[r2SCAN] Mg2Ir2Ge in Immm, (011) surface, ending in half a plane of Ge over Ir: outer atoms move out from slab middle (Ge) = -0.18 Å
[r2SCAN] L12 Cu3Ag in Pm-3m, (111) surface, ending in Cu3Ag over Cu3Ag: outer atoms move out from slab middle (Cu) = -0.10 Å, outer atoms move out from slab middle (Ag) = 0.09 Å
[r2SCAN] β-Y5Mg24, (110) facet, terminated by 2 Mg, with YMg2 beneath: outer atoms move out from slab middle (Mg) = -0.21 Å
[r²SCAN+U] La2NiO3F2 in Cccm, no. 66, (110) facet, terminated by half a plane of Ni, with F beneath: outer atoms move out from slab middle (Ni) = -0.30 Å
[r2SCAN] Mg3Au in P63/mmc, no. 194, (10-10) facet, terminated by half a plane of Mg, with Mg2Au beneath: outer atoms move out from slab middle (Mg) = -0.14 Å
[r²SCAN+rVV10] Cu2MgGeTe4 in I-42m, no. 121, (001) facet, terminated by half a plane of Cu, with 2 Te beneath: outer atoms move out from slab middle (Cu) = -1.25 Å
[r2SCAN] BaNi4O8 in R-3m, no. 166, (0001) facet, terminated by half a plane of Ba, with 4 O beneath: outer atoms move out from slab middle (Ba) = -0.32 Å
[r²SCAN+rVV10] Sb2Te5 in C2/m, (20-1) surface, ending in Te over Te and Sb: outer atoms move out from slab middle (Te) = -0.03 Å
[r²SCAN+rVV10] Ba2ZnSe3 in Pnma, no. 62, (100) facet, terminated by half a plane of Ba, with Se beneath: outer atoms move out from slab middle (Ba) = -0.48 Å
[r2SCAN] CaCu2O4 in Pmna, no. 53, (111) facet, O-terminated, with Cu beneath: outer atoms move out from slab middle (O) = -0.16 Å
[r2SCAN] Bi3In5S12 in C2/m, no. 12, (100) facet, S-terminated, with S and In beneath: outer atoms move out from slab middle (S) = 0.05 Å
[r2SCAN] Ca2BiVO6 in Cmc21, no. 36, (010) facet, terminated by half a plane of O, with VO beneath: outer atoms move out from slab middle (O) = -0.25 Å
[r2SCAN] Ca2BiO4 in Fd-3m, no. 227, (311) facet, terminated by O (out of 4 O), with half a plane of Ca, 3 O (out of 4 O) and Bi beneath: outer atoms move out from slab middle (O) = 0.03 Å
[r2SCAN] V-phase Sc2AlSi2, (100) facet, terminated by half a plane of Al, with Si beneath: outer atoms move out from slab middle (Al) = -0.14 Å
[r²SCAN+rVV10] PaCl4 in I41/amd, (101) surface, ending in Cl over Cl and 2 Cl: outer atoms move out from slab middle (Cl) = 0.39 Å
[r2SCAN] Ta3SiC2 in P63/mmc, (0001) surface, ending in half a plane of Si over Ta: outer atoms move out from slab middle (Si) = -0.04 Å